First-principles data

Task: estimate the HISS result for V_O + Cl near the interface of a-HfO2 on a-InGa3Zn2O8 (0.7 angstroms inside the InGa3Zn2O8 (amorphous) from interface 1) (remark: one site in one model; a nearby site is lower; a lower state of another sort isn't counted; a lower structure may be missing; not checked against measurements).
Answer: binding energy with respect to atomic Cl (positive = exothermic binding) at E_F = E_V of amorphous InGa3Zn2O8 -0.51 eV and E_b(Cl) at E_F = midgap of a-InGa3Zn2O8 (vs. free Cl atom, E_b > 0 means bound) 1.39 eV